DFT results

Crystal, Space group, Case, Functional, Remark, Result
PdCo4Fe5, "P4/m, tetragonal", -, r2SCAN+rVV10, -, electronic density of states near the Fermi level (within about 0.2 eV) 0.642 states/eV per atom; spin polarization near the Fermi level -59.12 %; largest local spin magnetic moment μ_spin 3.161 Bohr magnetons
ZnCoMn2, -, "(110)-cut slab, ~8 Å thick, outermost Zn replaced by Mg", HSE12s, -, electronic density of states near the Fermi level (within about 0.2 eV) 0.274 states/eV per atom; spin polarization near the Fermi level -5.25 %; largest local spin magnetic moment μ_spin 4.273 Bohr magnetons
CuPt2(10-11) surface, "R-3m, rhombohedral", d_slab = 11.6 Å, BEEF-vdW, -, electronic density of states near the Fermi level (within about 0.2 eV) 1.081 states/eV per atom
Pt2AuSn6, P-31m, "(10-10) surface, 5.8 Å film", LDA, -, electronic density of states near the Fermi level (within about 0.2 eV) 0.448 states/eV per atom
Co4ScSb2(100) surface, "P4_2/mnm, tetragonal", d_slab = 10.9 Å, HSE06, -, electronic density of states near the Fermi level (within about 0.2 eV) 0.180 states/eV per atom; spin polarization near the Fermi level 26.41 %; largest local spin magnetic moment μ_spin 2.140 Bohr magnetons
Ba2As(100) surface, "I4/mmm, tetragonal", d_slab = 9.8 Å, HSEsol, -, electronic density of states near the Fermi level (within about 0.2 eV) 0.556 states/eV per atom
Sc2Pt2In, P4/mbm, "(100) surface, 11.3 Å film", HSE06, doubtful, electronic density of states near the Fermi level (within about 0.2 eV) 0.344 states/eV per atom
Pd4PtRh(001) surface, "C2/m, monoclinic", d_slab = 8.4 Å, r2SCAN, -, electronic density of states near the Fermi level (within about 0.2 eV) 2.138 states/eV per atom
NiCo2Hf3Si3(11-20) surface, "P3m1, trigonal", d_slab = 5.9 Å, r2SCAN, -, electronic density of states near the Fermi level (within about 0.2 eV) 0.830 states/eV per atom
InMg2N, -, "(11-20)-cut slab, roughly 8 angstroms thick, using the ordered phase's crystallographic axes, outermost indium atoms replaced by aluminum", HSE06, doubtful, electronic density of states near the Fermi level (within about 0.2 eV) 0.169 states/eV per atom
KPtF6 (potassium hexafluoroplatinate(V)), "R-3, rhombohedral", "(11-20) surface, d_slab = 3.7 Å", r2SCAN, -, electronic density of states near the Fermi level (within about 0.2 eV) 1.710 states/eV per atom
HfTi3P2, I4mm, -, PBEsol, -, electronic density of states near the Fermi level (within about 0.2 eV) 0.544 states/eV per atom; G_Hill 90.43 GPa; isotropic Young's modulus in the Voigt–Reuss–Hill (VRH) scheme 229.7 GPa; elastic constant C11 242.3 GPa; elastic constant C12 143.2 GPa; elastic constant C13 98.59 GPa
Ta2RuPt, C2/m, -, r2SCAN, -, electronic density of states near the Fermi level (within about 0.2 eV) 0.718 states/eV per atom
V2Nb2CN3(11-20) surface, "P3m1, trigonal", d_slab = 5.8 Å, r2SCAN+D3(BJ), -, electronic density of states near the Fermi level (within about 0.2 eV) 0.288 states/eV per atom; spin polarization near the Fermi level 44.00 %; largest local spin magnetic moment μ_spin 1.249 Bohr magnetons
Sn2Zn2CaSr, "P3m1, trigonal", -, HSE06, -, electronic density of states near the Fermi level (within about 0.2 eV) 0.083 states/eV per atom
AuScSi(11-20) surface, "P-6m2, hexagonal", d_slab = 8.4 Å, PBEsol, -, electronic density of states near the Fermi level (within about 0.2 eV) 0.582 states/eV per atom